Task: estimate the r²SCAN+rVV10 with HSE06 band edges result for the NaLuS2(0001) [R-3m]/CdO(100) [Fm-3m] heterojunction.
Answer: valence offset (film less substrate) 0.75 eV and conduction offset (film less substrate) 3.11 eV

Q: What does a dielectric-dependent hybrid+SOC give for the β-AlGaO3–β-Al1.25In0.25Ga0.5O3 heterointerface on β-AlGaO3(−201)?
A: The electron barrier from the first layer into the second is -0.117 eV, the calculated first layer's gap is 6.335 eV and the calculated second layer's gap is 6.067 eV.

Q: What does r²SCAN+rVV10 give for the TiSi(210)/Hf(0001) interface?
A: The spacing is 2.05 Å.

Q: What does r²SCAN+rVV10 with HSE06 band edges give for Fm-3m BaO(100) on Fm-3m GeTe(100)?
A: The valence offset (film less substrate) is -1.95 eV and the conduction offset (film less substrate) is 1.00 eV.